DFT results

Crystal & Symmetry & Functional & Energy relative to the P4/nmm order [meV/atom] \\
\hline
ordered InAs$_{0.5}$P$_{0.5}$ & No. 123 & RPA@r2SCAN & 7.576 \\